Computed values

With r²SCAN+rVV10, we obtain for NiIn15Se16S8 (space group Cm) a modulus of elasticity in shear of 8 GPa and a Young modulus of 21 GPa. With r2SCAN meta-GGA, we obtain for LaPdIn (space group P-62m) a modulus of elasticity in shear of 23 GPa and a Young modulus of 63 GPa. With r2SCAN meta-GGA, we obtain for Ge2Sc5Te2 (space group Cmce) a modulus of elasticity in shear of 45 GPa and a Young modulus of 111 GPa. Calculations on Cu3S2Se2Ta (space group Cmm2) with r2SCAN meta-GGA yield a modulus of elasticity in shear of 26 GPa and a Young modulus of 64 GPa. With r2SCAN meta-GGA, we obtain for Fe2Ni7Tb3 (space group R-3m) a modulus of elasticity in shear of 61 GPa and a Young modulus of 160 GPa. Calculations on Zr4TaC5 (space group I4/mmm) with r2SCAN meta-GGA yield a modulus of elasticity in shear of 190 GPa and a Young modulus of 455 GPa. With r2SCAN meta-GGA, we obtain for BGaNb4 (space group Cmcm) a modulus of elasticity in shear of 92 GPa and a Young modulus of 238 GPa. With r2SCAN meta-GGA, we obtain for TiOF (space group P21/c) a modulus of elasticity in shear of 58 GPa and a Young modulus of 154 GPa.